CuGa3As2Te2 (P-4m2, tetragonal) was studied in LDA, where its C44 equals 42.33 GPa, its Poisson's ratio from the Hill-averaged bulk and shear moduli equals 0.284, its speed of sound (longitudinal, polycrystalline) equals 4.319 km/s, its polycrystalline transverse sound velocity equals 2.372 km/s and its Debye temperature from elastic wave velocities equals 271.7 K. Within PBEsol, MnGa12 (Im-3, cubic) is found to have a C44 of 49.27 GPa, a maximum atom-resolved spin moment of 0.583 μB, a Poisson's ratio from the Hill-averaged bulk and shear moduli of 0.238, a speed of sound (longitudinal, polycrystalline) of 4.434 km/s, a polycrystalline transverse sound velocity of 2.599 km/s and a Debye temperature from elastic wave velocities of 340.9 K. BaCuP (P-6m2) was studied in LDA, where its C44 equals 38.62 GPa, its Poisson's ratio from the Hill-averaged bulk and shear moduli equals 0.255, its speed of sound (longitudinal, polycrystalline) equals 4.681 km/s, its polycrystalline transverse sound velocity equals 2.686 km/s and its Debye temperature from elastic wave velocities equals 317.6 K. Within LDA, Tl2SiCl6 (Fm-3m) is found to have a C44 of 18.21 GPa, a Poisson's ratio from the Hill-averaged bulk and shear moduli of 0.286, a speed of sound (longitudinal, polycrystalline) of 2.936 km/s, a polycrystalline transverse sound velocity of 1.608 km/s and a Debye temperature from elastic wave velocities of 188.8 K. In4PAs2Sb (P-42m, tetragonal) was studied in PET-OMAD-S (machine-learned potential), where its C44 equals 32.72 GPa, its Poisson's ratio from the Hill-averaged bulk and shear moduli equals 0.298, its empirical Vickers hardness estimate equals 3.673 GPa, its speed of sound (longitudinal, polycrystalline) equals 3.939 km/s, its polycrystalline transverse sound velocity equals 2.112 km/s and its Debye temperature from elastic wave velocities equals 228.6 K. Within PET-OMat-S (machine-learned potential), K4Na2PSb (P-6m2, hexagonal) is found to have a C44 of 8.18 GPa, a Poisson's ratio from the Hill-averaged bulk and shear moduli of 0.252, a speed of sound (longitudinal, polycrystalline) of 3.529 km/s, a polycrystalline transverse sound velocity of 2.032 km/s and a Debye temperature from elastic wave velocities of 205.3 K. Hf3Ru2Au (P4/mmm, tetragonal) was studied in MACE-MPA-0 (machine-learned potential), where its C44 equals 54.98 GPa, its Poisson's ratio from the Hill-averaged bulk and shear moduli equals 0.352, its speed of sound (longitudinal, polycrystalline) equals 3.990 km/s, its polycrystalline transverse sound velocity equals 1.906 km/s and its Debye temperature from elastic wave velocities equals 243.3 K. Within PET-OMAD-S (machine-learned potential), Cs2H2S (I4/mmm, tetragonal) is found to have a C44 of 7.51 GPa, a Poisson's ratio from the Hill-averaged bulk and shear moduli of 0.184, a speed of sound (longitudinal, polycrystalline) of 3.076 km/s, a polycrystalline transverse sound velocity of 1.914 km/s and a Debye temperature from elastic wave velocities of 213.4 K. LaZn (Pm-3m, cubic) was studied in PBEsol, where its C44 equals 39.22 GPa, its Poisson's ratio from the Hill-averaged bulk and shear moduli equals 0.284, its speed of sound (longitudinal, polycrystalline) equals 3.632 km/s, its polycrystalline transverse sound velocity equals 1.994 km/s and its Debye temperature from elastic wave velocities equals 226.0 K. TaTiCN (P-6m2, hexagonal) was studied in SevenNet-0 (machine-learned potential), where its C44 equals 47.39 GPa, its Poisson's ratio from the Hill-averaged bulk and shear moduli equals 0.327, its speed of sound (longitudinal, polycrystalline) equals 6.220 km/s, its polycrystalline transverse sound velocity equals 3.155 km/s and its Debye temperature from elastic wave velocities equals 476.2 K. FrYSe2 (R-3m, rhombohedral) was studied in PET-MAD-S 1.6+D3(BJ) (machine-learned potential), where its C44 equals 17.38 GPa, its Poisson's ratio from the Hill-averaged bulk and shear moduli equals 0.243, its speed of sound (longitudinal, polycrystalline) equals 3.192 km/s, its polycrystalline transverse sound velocity equals 1.861 km/s and its Debye temperature from elastic wave velocities equals 191.1 K. Ti2PtNiAl2 (P-6m2, hexagonal) was studied in SevenNet-l3i5 (machine-learned potential), where its C44 equals 33.68 GPa, its Poisson's ratio from the Hill-averaged bulk and shear moduli equals 0.392, its speed of sound (longitudinal, polycrystalline) equals 5.261 km/s, its polycrystalline transverse sound velocity equals 2.218 km/s and its Debye temperature from elastic wave velocities equals 303.7 K. CaIrGaAl (R3m, rhombohedral) was studied in PET-OMAD-S (machine-learned potential), where its C44 equals 19.41 GPa, its Poisson's ratio from the Hill-averaged bulk and shear moduli equals 0.304, its speed of sound (longitudinal, polycrystalline) equals 3.897 km/s, its polycrystalline transverse sound velocity equals 2.066 km/s and its Debye temperature from elastic wave velocities equals 251.0 K. TaNbSi2C4 (P3m1, trigonal) was studied in PET-OMAD-S (machine-learned potential), where its C44 equals 38.47 GPa, its Poisson's ratio from the Hill-averaged bulk and shear moduli equals 0.341, its speed of sound (longitudinal, polycrystalline) equals 6.798 km/s, its polycrystalline transverse sound velocity equals 3.342 km/s and its Debye temperature from elastic wave velocities equals 485.2 K. Within MACE-MPA-0 (machine-learned potential), Ag2ZnSiO4 (I-42m, tetragonal) is found to have a C44 of 28.77 GPa, a Poisson's ratio from the Hill-averaged bulk and shear moduli of 0.359, a speed of sound (longitudinal, polycrystalline) of 5.038 km/s, a polycrystalline transverse sound velocity of 2.361 km/s and a Debye temperature from elastic wave velocities of 332.1 K. Within MACE-MPA-0+D3(BJ) (machine-learned potential), As4Se3 (tetraarsenic triselenide) (R-3m, rhombohedral) is found to have a C44 of 31.43 GPa and a Poisson's ratio from the Hill-averaged bulk and shear moduli of 0.300.